Calculated properties

InGeTe2 [R-3m], (21-34) surface | r2SCAN+rVV10 | WF: 4.41 eV
ordered CdTe0.75Se0.25 [Pmm2], bands: hse06, direction: fastest, kelvin: 300, field: 100, length: 50 | ensemble Monte Carlo (on r2SCAN's valleys corrected by HSE06) | average electron velocity over the first 50 nm at 100 kV/cm: 4.01 10⁷ cm/s | MC-simulated electron mobility μ_n along the applied field: 1300 cm² V⁻¹ s⁻¹
YAsTe [Pnma] | r2SCAN+rVV10 | calculated density: 6.42 g/cm³ | energy above the lowest-energy combination of other phases: -47 meV/atom | crystal binding energy relative to isolated atoms: 4.69 eV atom⁻¹
orthorhombic tin(II) tungstate, cobalt interstitial (Co_i) | r2SCAN, against HSE06's band edges | deepest defect transition level, from the nearer of the VBM and CBM: 0.86 eV